First-principles data

| compound | symmetry | system | method | remark | result |
|---|---|---|---|---|---|
| oxygen interstitial defect in a-Ga-Zn-O, Ga/Zn = 1/2 | - | where the defect of charge 0 is a peroxide species, first O coordinated to Ga at 1.86 Å and Zn at 2.09 Å, second to Zn at 1.91 and 2.12 Å | DFT (r2SCAN) | a learned potential made the glass; not checked against measurements, and a related check on crystals missed; the RPA puts such levels lower in energy; one site in one model | (0/-2) transition level below the conduction band 1.18 eV |
| reduced-density amorphous InGaZnO4 (ρ = 5.53 g cm⁻³) | - | nearest metal to an H on metal at an O vacancy holding one H (charge -1; with two electrons trapped on metals) | HSE06 on r2SCAN geometries | such values missed their lab check; a learned potential made the glass; most sites may ionize in a larger cell; some sites include a lasting rearrangement of the glass; most sites are probably less stable than at charge +1 | arithmetic mean of the unsigned ⁶⁷Zn quadrupole couplings C_Q (eQV_zz/h) at 8 such zinc sites 26.7 MHz; smallest magnitude of C_Q = e²qQ/h for ⁶⁷Zn among 8 sites where the species is Zn 14.4 MHz; maximum magnitude of the ⁶⁷Zn quadrupolar coupling constant C_Q over 8 sites where that atom is Zn 47.2 MHz; 1σ spread in the magnitude of C_Q(⁶⁷Zn) across 8 Zn sites 11.2 MHz |
| the reaction AlH(CH3)* → AlH* + CH3* on Al-terminated Ni2Al3(10-11) | - | - | harmonic transition-state theory on optB88-vdW//rev-vdW-DF2 | the same calculation in rev-vdW-DF2 missed its lab check on barriers | log10(k_f/s⁻¹) at 200 °C 6.3; log10(k_f/s⁻¹) at 300 °C 7.3; log10(k_f/s⁻¹) at 400 °C 8.0; 300 °C reverse rate constant per site at unit coverages, log10(k/s⁻¹) 6.0 |
| O vacancy capturing one H in amorphous In-Sc-O (In:Sc = 5:1) | - | site average | DFT (r2SCAN) | a learned potential made the glass; not checked against measurements; the RPA puts such levels lower in energy; some of its traps are shallow in r2SCAN, and may ionise in a larger cell; leaves out sites that trap nothing; at some sites another trap is over 1 eV lower | (+1/-1) transition level below the conduction band -0.99 eV; E_C − ε(+1/-1) after any downhill hop in each charge state -1.11 eV |
| clean InN(000-1)-2×2 with In adatoms | - | reaction CH4(g) → CH3* + H* (dissociative adsorption; CH3 goes to the In adatom and H to the N rest atom) at an adatom and the nearest rest atom (bare In and bare N), 1.30 nm² cell | RPBE//r2SCAN+rVV10 | not checked against measurements | adsorption energy before reaction, E(adsorbed) − E(separated) 0.07 eV; energy of the product relative to the separated reactants -1.85 eV |
| N_i near the SiO2/Si3N4 interface | - | 1.1 Å inward from interface 2 in amorphous SiO2, bonded to 1 N + 1 Si at q = +1 and to 3 Si at q = -3 | hybrid DFT (HSE06) | one site in one model; includes a wider rearrangement of the stack; the defect moves or rebonds away from this site; not converged with the cell's size; this method missed its lab check | disproportionation energy U_eff for 2 D^q → D^(q+1) + D^(q−1), q = -1 2.83 eV |
| In-Ga-O in the amorphous phase (In:Ga at. ratio 1:5) | - | O atom (bonded to 3 Ga; 2.39 Å from the defect) at an O vacancy holding one H (charge -1; as H on metal; the missing O was bonded to 1 In and 2 Ga; nearest metals Ga at 1.6 Å, Ga at 2.0 Å, In at 2.2 Å, Ga at 3.3 Å and Ga at 3.3 Å) | HSE06 on r2SCAN geometries | such values missed their lab check; a learned potential made the glass; metals trap two of the electrons, and in HSE06 such forms are almost never as stable as charge +1 | NQCC C_Q for ¹⁷O 5.85 MHz |
| cubic OsAl | Pm-3m, no. 221 | freestanding (111) thin film (t = 0.43 nm), 5-atomic-layer slab, Al termination on both surfaces, 300 K, current ∥ [10-1] | PBEsol + non-self-consistent spin-orbit coupling on rescaled r2SCAN geometries | not checked against measurements; functionals differ widely on its moments | width-normalized ballistic conductance at ΔE_F = -0.2 eV 6.01 G₀/nm; width-normalized ballistic conductance at ΔE_F = -0.1 eV 5.76 G₀/nm; width-normalized ballistic conductance at ΔE_F = +0.1 eV 5.35 G₀/nm; width-normalized ballistic conductance at ΔE_F = +0.2 eV 4.50 G₀/nm |
| S-covered Au(100) at a coverage of 0.7 S atoms/nm², starting from the clean surface | - | 1.34 nm^2 surface supercell | r2SCAN+rVV10 | from a provisional projection | back-bond strength as mean ICOHP before modification, Au–Au bonds that stay intact at surface Au bonding to 1 added S -0.71 eV; final-state average ICOHP of the unbroken back bonds to Au of surface Au atoms having 1 added S neighbors -0.62 eV |
| Hf(NH)Cl2 adsorbed on Hf/N-terminated HfN(100) | - | - | rev-vdW-DF2 | - | length of the N–H bond in the adsorbed state 1.02 Å |
| α-quartz SiO2(0001) carrying 9.7 F per nm² | - | etch step (*O)2SiF2 + Cl(g) → (*O)SiClF2 + *O• (Cl• breaking the Si-O back bond, from the Si side), 1.44 nm^2 surface supercell | transition-state theory on HSE06-D3(BJ)//r2SCAN+rVV10 with a ωB97M-V cluster correction | r2SCAN+rVV10 missed its lab check on barriers; semilocal DFT tends to lower or remove radicals' barriers | log10 of the rate constant (s⁻¹) from the adsorbed state at 25 °C -16.8; log10 of the rate constant (s⁻¹) from the adsorbed state at 250 °C -4.3 |
| PtSSe (S-Pt-Se from the bottom) on ZrS2 bilayer midway between AbC AcB and AbC BaC stacking | - | site letters run upward, cations lowercase and anions uppercase, layers constrained to equal in-plane lattice constants | r2SCAN+rVV10 | not checked against measurements | ΔE vs. AbC AcB stacking 20.36 meV per unit cell; vdW gap d_vdW (atomic plane to atomic plane) 3.097 Å; potential step (top vacuum minus bottom vacuum) 675.8 mV |
| rutile TiO2 | P42/mnm | Pt on Ti's site, charge -1, spin 1/2, about D2h symmetry, nucleus: Ti with 6 O at 1.91 to 2.01 Å, 2.95 Å from the atom with the most spin, mean of 2 alike | PBEsol on HSE06 geometries | - | spin-up minus spin-down electron count in the atom's Voronoi cell 0.028 electrons |
| HfS2(P-3m1):N_S 2.08%, 6.2×10²⁰ cm⁻³ | - | layered bulk crystal, periodic neutral dopants, pristine r2SCAN+rVV10 cell, no SOC | TASK on r2SCAN+rVV10 geometries | the same calculation in HSE06 missed its lab check | hole conductivity effective mass 0.979 m_0; plasma energy E_p without background dielectric screening 0.935 eV |
| gaseous SiCl2(SMe) | - | name: dichloro(methanethiolato)silicon | G0W0@ωB97X-D3(BJ)//ωB97X-D3(BJ) | not checked against measurements | binding energy of occupied level 1, counted from the highest, with levels of like energy grouped 8.6 eV; binding energy of occupied level 2, counted from the highest, with levels of like energy grouped 9.9 eV; binding energy of occupied level 3, counted from the highest, with levels of like energy grouped 10.2 eV; binding energy of occupied level 4, counted from the highest, with levels of like energy grouped 11.6 eV; binding energy of occupied level 5, counted from the highest, with levels of like energy grouped 12.0 eV; binding energy of occupied level 6, counted from the highest, with levels of like energy grouped 12.3 eV |
| Cd-substituted BP (F-43m, 1.56% Cd occupancy on the B site, 6.7×10²⁰ cm⁻³) | - | periodically repeated neutral dopants, lattice constants fixed at the undoped r2SCAN values, no SOC | HSE06 on r2SCAN geometries | not checked against measurements | calculated E_g (undoped host) 1.963 eV |